Simulation summary

Q: What does transition-state theory on rev-vdW-DF2//r2SCAN+rVV10 give for the reaction Mo(PhEt)2 → Mo(PhEt)* + PhEt (Mo(PhEt)2 = bis(ethylbenzene)molybdenum) on a-HfO2 slab with 6.7 surface OH per nm² (lateral cell area 1.19 nm², under 10 Pa of gas) (remark: this method missed its lab check on sticking probabilities; a lower path may exist; an approximate top, which may be no true saddle; crowded by its periodic images; its electronic state is in doubt; one patch of a glass that a learned potential made; the saddle covers only part of the step; with estimated vibrations)?
A: The log10 of the net rate per site in s⁻¹, ignoring competing reactions (150 °C) is -15.3, the log10 of the net rate per site in s⁻¹, ignoring competing reactions (250 °C) is -12.8, the log10 of the net rate per site in s⁻¹, ignoring competing reactions (350 °C) is -11.0 and the log10 of the net rate per site in s⁻¹, ignoring competing reactions (450 °C) is -9.8.

Task: estimate the transition-state theory on rev-vdW-DF2//r2SCAN+rVV10 result for the reaction RuO4 → RuO3* + O* at a full inhibitor layer of benzaldehyde (bound by benzaldehyde → benzaldehyde*; 2.2 per nm²), less one molecule per cell, on bare TiN(100) (1.78 nm² cell, gas at 10 Pa) (remark: not checked against measurements; from a constrained structure, not a true saddle; its electronic state is in doubt; other bonds change too; with estimated vibrations).
Answer: log10 of the net rate per site in s⁻¹, ignoring competing reactions (150 °C) 4.3, log10 of the net rate per site in s⁻¹, ignoring competing reactions (250 °C) 4.3 and log10 of the net rate per site in s⁻¹, ignoring competing reactions (350 °C) 4.2